{"formula": "unsupported (101) nanosheet comprising 8 cationic layers of orthorhombic Pca21-HfO₂", "case": "c as the polar axis, uptake of 3 HCl per surface in a 36 Å² cell", "xc": "r2SCAN+rVV10", "remark": "not checked against measurements; it may have no barrier to the lower form; only metastable", "positive-polar-face mean bond length of Cl bound to 1 cation [Å]": 2.39, "average Bader charge of μ1-Cl at the positive face of the polarization [e]": -0.63, "average metal–chlorine bond distance for Cl bonded to 3 cations at the positively poled surface [Å]": 2.73, "average Bader charge of 3-fold coordinated Cl on the positive polar surface [e]": -0.68, "average metal–oxygen bond distance for O bonded to 3 cations at the positively poled surface [Å]": 2.12, "average Bader charge of 3-fold coordinated O on the positive polar surface [e]": -1.30}
{"formula": "substrate-free (2̄01) film of beta-Ga₂O₃ (C2/m) made up of 6 cationic layers", "case": "2×1, each face 1 × (O → 2 Cl) per 45 Å² cell, cell for indices 12.2 × 3.0 × 5.8 Å", "xc": "r2SCAN+rVV10", "remark": "not checked against measurements", "mean cation–chlorine bond length for 1-fold coordinated surface chlorine [Å]": 2.12, "⟨q_Bader⟩ for surface Cl coordinated by 1 cation [e]": -0.57, "mean surface M–(μ_3-Cl) bond distance [Å]": 2.45, "mean Bader charge of 3-coordinate chlorine at the surface [e]": -0.59, "mean surface M–(μ_3-O) bond distance [Å]": 1.88, "mean Bader charge of 3-coordinate oxygen at the surface [e]": -1.28}